Calculated properties

r²SCAN gives Ag substituting for Ga in V2GaC in P63/mmc (1 in 8) an average DOS within approximately ±0.4 eV of the Fermi level of 0.571 states/eV per atom.
r²SCAN gives a (010)-oriented FeSr2BaO5 surface in Immm (thickness t = 8.8 Å) a WF of 3.42 eV.
r²SCAN+D3(BJ)-ATM predicts that a (11-20)-oriented Nb2Li2Se3S surface in P3m1 (thickness t = 3.4 Å) has a specific surface energy of 1.17 J m-2.
r²SCAN predicts that Al-site Nb (site 3 of 5) in Al3Ti in I4/mmm (with 8.33% niobium) has a cell length a of 3.902 angstrom, a lattice parameter c of 33.05 angstrom, a mean distance between the dopant and its 12 nearest neighbours of 2.822 angstrom and a change in cell volume per atom of 0.991 %.
PBEsol predicts that RuTi3 in Fm-3m has an average DOS within approximately ±0.4 eV of the Fermi level of 1.618 states/eV per atom and a maximum local spin moment of 0.000 μ_B.
PBEsol predicts that a (010)-oriented AlGaTe3 surface in Cc (thickness t = 6.3 Å) has a specific surface energy of 0.37 J m-2.
HISS gives a (110)-oriented Al3Zn surface in P4/mmm (thickness t = 4.0 Å) (remark: doubtful: it includes the strain energy of another functional's geometry) a specific surface energy of 1.09 J m-2.
PBEsol gives AgBa2LiP2 in P-6m2 a calculated maximum bandgap in the neighbourhood of the Fermi energy of 0.478 eV and a calculated occupied-unoccupied gap of 0.478 eV.
SevenNet-0 (machine-learned potential) predicts that the (0001) surface of Ti4Co3 in P63/m (4.2 Å film) has a specific surface energy of 1.29 J m-2.
PBEsol gives a neutral P-site vacancy (next to 4 In) in GaIn3P3As in Amm2 (relative to the pure elements, supercell of 32 atoms) a defect formation enthalpy ΔHf of 2.15 eV.
BLYP predicts that a (110) film of Al5NiCo2Ir2 (~8 Å slab cut parallel to {101} of the tetragonal parent structure, with Pt occupying the outermost Al sites) has an average DOS within approximately ±0.2 eV of the Fermi level of 0.628 states/eV per atom, a spin polarization P close to the Fermi level of -17.28 % and a maximum local spin moment of 1.158 μ_B.
HSE06 predicts that a (010)-oriented ordered SrS0.25Se0.75 surface in P2/c (thickness t = 8.7 Å) has a calculated minimum direct band gap of 2.782 eV.
r²SCAN predicts that InCuCoSc in F-43m has a cell length a of 6.349 angstrom.
PBEsol gives Al-site Ga in delafossite AlAgO2 in R-3m (1 of 7 replaced) an energy of substitution of 2.96 eV.
MACE-MPA-0 (machine-learned potential) gives CoMo5Fe in Amm2 a formation enthalpy of 0.18 eV/atom.
HSE06 gives the (001) surface of TiPd4Ni3Ge4 in P-42m (19.2 Å film) a calculated band gap Eg of 0.00 eV.
SCAN+rVV10 gives a (11-20)-oriented Bi2CaO6 surface in P-31m (thickness t = 5.5 Å) a valence band maximum below the vacuum level of 7.55 eV.
HSE06 gives Zn4STe3 in R3m a calculated maximum bandgap in the neighbourhood of the Fermi energy of 1.431 eV and a calculated occupied-unoccupied gap of 1.431 eV.
WC gives PdAl3 in Pnma an average DOS within approximately ±0.4 eV of the Fermi level of 0.265 states/eV per atom.
PBEsol gives a (110)-oriented Sn2Pb2S3Se surface in P4mm (thickness t = 11.7 Å) a specific surface energy of 0.18 J m-2.
r²SCAN gives Co2Nb in P6_3/mmc an average DOS within approximately ±0.4 eV of the Fermi level of 1.316 states/eV per atom, a spin polarization P close to the Fermi level of -11.22 % and a maximum local spin moment of 1.488 μ_B.
EV93 gives Bi-site Mg in dreyerite (VBiO4) (1 of 6 replaced) a calculated maximum bandgap in the neighbourhood of the Fermi energy of 2.368 eV and a calculated occupied-unoccupied gap of 0.000 eV.
PET-OMat-S (machine-learned potential) predicts that S-site Fe in GaS in R-3m (1 of 26 replaced) (remark: doubtful: it includes the strain energy of another functional's geometry) has an energy of substitution of 4.22 eV.
r²SCAN+SOC gives InK2Cl3 in Immm a mean atomic volume of 31.7 Å³/atom.